A sheet of InGaS2 was studied in r2SCAN (remark: without LO-TO splitting), where its highest Γ-point phonon frequency equals 334 cm^-1.